First-principles data

Task: estimate the r2SCAN meta-GGA result for an O atom (neighbours Ga at 1.84 Å (which has 4 O), Zn at 1.90 Å (4 O), In at 2.09 Å (5 O); 3.32 Å from the defect) at an O vacancy holding one H (charge -1; as H on metal; the missing O was bonded to 1 In, 1 Ga and 1 Zn; nearest metals Zn at 1.5 Å, Ga at 1.9 Å, In at 2.2 Å, Zn at 2.7 Å and In at 3.1 Å) in amorphous InGaZnO4 of low density (5.24 g/cm³) (remark: such values missed their lab check; a learned potential made the glass; metals trap two of the electrons, and in HSE06 such forms are almost never as stable as charge +1).
Answer: C_Q(¹⁷O) 4.86 MHz and quadrupolar asymmetry parameter η<sub>Q</sub> 0.21